Simulation summary

| crystal | case | functional | remark | result |
|---|---|---|---|---|
| otherwise bare GaP(110) surface | reaction AsH2* + H* → AsH* + H2(g) (elimination from an adsorbed fragment; the group's H leaves with the other site's H) at two bonded surface atoms (Ga-AsH2 and P-H), periodic cell with a 1.25 nm² cross section | rev-vdW-DF2//r2SCAN+rVV10 | not checked against measurements | ΔE_rxn (to separated products) 0.58 eV; reaction energy to the adsorbed products, before desorption 0.54 eV; desorption energy E_des of the gaseous product 0.04 eV |
| As₂Se₃ glass | reaction As-Se + HF → As-F + H-Se of one molecule with one As-Se bond, one typical bond, r = 2.4 Å, θ(As–Se–As) = 106°, nearest neighbors of attacked As: 3 Se, of leaving Se: 2 As | rev-vdW-DF2 on r2SCAN+rVV10 geometries | the same calculation in r2SCAN+rVV10 missed its lab check on reaction energies; a learned potential made the glass | E(product) − E(empty glass) − E(free molecule) 0.43 eV |
| (111) surface of silicon with every outermost atom terminated by a single hydrogen atom | etch step (*Si)GeF3 → *SiF + GeF2(g) (GeF2 leaving), periodic slab with a lateral area of 1.15 nm² | HSE06-D3(BJ)//r2SCAN+rVV10 | r2SCAN+rVV10 missed its lab check on desorption | reaction energy for infinitely separated products 0.55 eV |
| α-cristobalite SiO2(101) with 4.9 single silanols per nm² | reaction O-Ta(NMe2)4* + NH2 → O-Ta(NMe2)3(NMeCH2)* + NH3 (hydrogen abstraction by a radical; following O-H* + Ta(NMe2)5 → O-Ta(NMe2)4* + HNMe2; the grafted Ta is bonded to one O of the surface), 1.63 nm² cell | HSE06-D3(BJ)//r2SCAN+rVV10 | not checked against measurements | ΔE_rxn (separated reactants → separated products) -0.96 eV; reaction energy from isolated reactants to adsorbed products (before desorption) -1.08 eV; desorption energy E_des of the gaseous product 0.11 eV |
| SiH₂Cl₂* → SiHCl₂* + H* on Ni/Si-terminated NiSi(111) with 1.9 Me-amd per nm² | 1.54 nm² cell, Me-amd: N,N'-dimethylacetamidinate | rev-vdW-DF2 | not checked against measurements; an adsorbed state may be short-lived; the layer rearranges into a higher form than its reference, and a lower one may exist; the search may have missed a lower arrangement of the layer | surface reaction energy ΔE, each adsorbate in its own cell -1.15 eV |
| reaction Zr(CH3O)(MeCp)2(CH3)* → Zr(cyclo[C(CH3)CHCCHCH])(CH3O)(MeCp)(CH3)* + H* on Al-terminated D023-ZrAl3(110) | - | rev-vdW-DF2 | this method puts whole depositions too far uphill | surface reaction energy ΔE, each adsorbate in its own cell -0.37 eV |
| hydroxylated α-Al₂O₃(11̄02) with 4.1 μ1-OH and 4.1 μ-OH per nm² | etch step *Al + *OH + HF(g) → *Al-F + H2O(g) (HF turning OH into H2O), periodic slab with a lateral area of 1.22 nm² | RPBE//r2SCAN+rVV10 | not checked against measurements | ΔE (separated reactants → separated products) -0.30 eV; reaction energy from separated reactants to separated products at the most favorable site found -0.61 eV; reaction energy from separated reactants to adsorbed products -1.35 eV |
| the reaction CHCHCHC* → CHCHCH* + C* on Rh(100) | - | optB88-vdW//rev-vdW-DF2 | not checked against measurements | surface reaction energy ΔE, each adsorbate in its own cell -0.57 eV |
| AlN glass | reaction Al-N + CH3OH → Al-OCH3 + H-N of one molecule with one Al-N bond, single site chosen for a low-energy product: bond length 1.83 Å, Al under attack bound to 4 N, departing N bound to 3 Al with angles of 116° and 136° to that bond | r2SCAN on r2SCAN+rVV10 geometries | the same calculation in r2SCAN+rVV10 missed its lab check on reaction energies; a learned potential made the glass; other bonds change too; the search is unsure in glasses with a metal; the molecule falls apart with no barrier | E(product) − E(empty glass) − E(free molecule) 1.51 eV |
| β-Si3N4(0001) with 6.0 NH2 and 6.0 NH per nm² | reaction Al-N-H* + TaCl5 → Al-N-TaCl4* + HCl (next cycle's ligand exchange; following N-H* + AlMe3 → N-AlMe2* + CH4 and then N-AlMe2* + NH3 → N-AlMe(NH2)* + CH4 and then N-AlMe(NH2)* + NH3 → N-Al(NH2)2* + CH4; the grafted Al is bonded to one N and two NH2 of the surface), 1.50 nm² cell | rev-vdW-DF2//r2SCAN+rVV10 | not checked against measurements | ΔE_rxn (separated reactants → separated products) -1.11 eV; reaction energy from separated reactants to separated products at the most favorable site found -1.39 eV; reaction energy from isolated reactants to adsorbed products (before desorption) -1.53 eV; desorption energy E_des of the gaseous product 0.41 eV |
| CuCl(110) | ligand transfer Cl* + Si(CH3)3(NMe2) → NMe2* + SiCl(CH3)3, which hands NMe2 to a top Cu atom (originally bonded to 3 Cl), lateral cell area of 1.60 nm² | r2SCAN+rVV10 | not checked against measurements; other bonds change too; the product has a lower form; the whole slab distorted, so it may not be the real surface | ΔE_rxn (separated reactants → separated products) 1.29 eV; desorption energy (E_des) of the gas-phase product 1.01 eV |
| conversion of adsorbed TiCl₄ and adsorbed SiI₃ into adsorbed TiCl₃ and adsorbed SiClI₃ on Si/Ti-terminated Ti₅Si₃(0001) | - | RPBE//rev-vdW-DF2 | this method puts whole depositions too far uphill; the program warned about an electronic state; an adsorbed state has a lower form, perhaps behind a barrier; a pose with a barely broken bond is lower | surface reaction energy ΔE, each adsorbate in its own cell 1.04 eV |
| reaction Ir(hfac)(CO)2* + H* → Ir(CO)2* + Hhfac* on Ir(211) | Hhfac: hexafluoroacetylacetone (enol), hfac: hexafluoroacetylacetonate | RPBE//rev-vdW-DF2 | this method puts whole depositions too far uphill | surface reaction energy ΔE, each adsorbate in its own cell -0.63 eV |
| CHCHCHCCH(ads) → CHCHCH(ads) + CHC(ads) on NiAl(100) with Al termination | - | optB88-vdW//rev-vdW-DF2 | not checked against measurements | surface reaction energy ΔE, each adsorbate in its own cell -0.16 eV |
| hydroxylated rutile SnO2(110), with 4.7 terminal OH and 4.7 bridging OH per nm² | reaction O-ZnCl* + H2O → O-Zn(OH)* + HCl (co-reactant's ligand exchange; following O-H* + ZnCl2 → O-ZnCl* + HCl; the grafted Zn is bonded to one O and one OH of the surface), 1.29 nm² cell | RPBE//r2SCAN+rVV10 | not checked against measurements; other bonds change too; sensitive to the slab's thickness | ΔE_rxn from the separated reactants to the separated products 0.98 eV |
| reaction Al(CH3CH(CH2)CH3)I2* → Al(CH3CH(CH2)CH3)I* + I* on Al/Cu-terminated η2-CuAl(001) (axes b < c < a) | - | optB88-vdW//rev-vdW-DF2 | this method puts whole depositions too far uphill | surface reaction energy ΔE, each adsorbate in its own cell 0.19 eV |
| hydroxylated m-ZrO₂(1̄11) (4.5 bridging OH nm⁻²) | reaction O-Zr(NMe2)3* → O-ZrH(NMe2)2* + MeN=CH2 (β-hydride elimination; following O-H* + Zr(NMe2)4 → O-Zr(NMe2)3* + HNMe2; the grafted Zr is bonded to two O of the surface), periodic cell with a 1.33 nm² cross section | RPBE//r2SCAN+rVV10 | not checked against measurements | ΔE_rxn (to separated products) 1.86 eV; reaction energy to separated products at the most favourable site found 1.05 eV; reaction energy to the adsorbed products, before desorption 1.81 eV; desorption energy E_des of the gaseous product 0.05 eV |
| bond scission of adsorbed WO(C₂H₅)F₃ that gives WO(C₂H₄)F₃* and H* on tungsten (110) | - | rev-vdW-DF2 | this method puts whole depositions too far uphill | surface reaction energy ΔE, each adsorbate in its own cell -0.84 eV |
| reaction Hf(N(CH3)2)4* + H* → Hf(N(CH3)2)3* + HN(CH3)2* on Hf/N-terminated HfN(100) | - | RPBE//rev-vdW-DF2 | this method puts whole depositions too far uphill | surface reaction energy ΔE, each adsorbate in its own cell -0.02 eV |
| N₂H₄* → 2 NH₂* step on Mo(110) bearing an adlayer of 7.1 CO/nm² | simulation cell of 1.12 nm² in the surface plane | RPBE//rev-vdW-DF2 | not checked against measurements | surface reaction energy ΔE, each adsorbate in its own cell -2.25 eV |
| cyclo[C(CH(CH₂)(CH₃))CHCHC(CH₃)CHCH]* + O* → cyclo[C(C(CH₂)(CH₃))CHCHC(CH₃)CHCH]* + OH* on Ru(101̄5) | - | r2SCAN+rVV10//rev-vdW-DF2 | not checked against measurements | surface reaction energy ΔE, each adsorbate in its own cell -0.31 eV |
| reaction SiH2I2* → SiHI2* + H* on Si-terminated tetragonal MoSi2(112) precovered with 3.6 (Cp) per nm² | simulation cell of 1.65 nm² in the surface plane | rev-vdW-DF2 | not checked against measurements; the layer rearranges into a higher form than its reference, and a lower one may exist; the search may have missed a lower arrangement of the layer | surface reaction energy ΔE, each adsorbate in its own cell 0.15 eV |
| reaction Zr(CH3)2Cp2* → Zr(CH3)2(Cp)* + (Cp)* on Si-terminated ZrSi2(021) (axes c < a < b) | - | RPBE//rev-vdW-DF2 | this method puts whole depositions too far uphill | surface reaction energy ΔE, each adsorbate in its own cell 0.25 eV |
| reaction Hf(CH3)2Cp2* + H* → Hf(CH3)2(Cp)* + CpH* on Si-terminated HfSi(210) (axes b < c < a) | - | RPBE//rev-vdW-DF2 | this method puts whole depositions too far uphill | surface reaction energy ΔE, each adsorbate in its own cell 0.29 eV |